DFT results

hydroxylated α-Al2O3(1-102), with 4.1 terminal OH and 4.1 bridging OH per nm², etch step *Al + *OH + HF(g) + HF(g) → *Al-F + HF(g) + H2O(g) (HF turning OH into H2O, with a second HF as the proton's relay), 1.22 nm² cell / r²SCAN+rVV10 / equilibrium length of the product's new Al-F bond 1.73 Å